Simulation summary

1. 4H-SiC, point defect La_C, 4H polytype, C site of h type, +2 charge state, 1 unpaired electron, La moved off the substitutional position, 1×10^20 cm⁻³ defects, no phonon–carrier scattering: HSE06 (partly with r²SCAN force constants) + T-matrix and Boltzmann transport (remark: the same calculation in r2SCAN missed its lab check on dopants that give free carriers; leaves out scattering by the defect's spin or reorientation; from a small supercell, whose images affect the defect strongly) mean phonon-defect scattering rate from the mass change alone (2 THz) 2.0 ns⁻¹, mean phonon-defect scattering rate from the mass change alone (3 THz) 18 ns⁻¹, mean phonon-defect scattering rate from the mass change alone (4 THz) 170 ns⁻¹, mean phonon-defect scattering rate from the mass change alone (6 THz) 220 ns⁻¹, mean phonon-defect scattering rate from the mass change alone (8 THz) 73 ns⁻¹, mean phonon-defect scattering rate from the mass change alone (12 THz) 77 ns⁻¹
2. rhombohedral ZnInGaO₄ (R3m), point defect Hf_Zn, ordered host, 1×10²⁰ defects per cm³ in charge state +2, excluding free-carrier scattering: HSE06 (partly with r²SCAN force constants) + T-matrix and Boltzmann transport (remark: the same calculation in r2SCAN missed its lab check on dopants that give free carriers; the real, disordered material conducts heat much less well) mean phonon-defect scattering rate from the mass change alone (1.5 THz) 2.9 ns⁻¹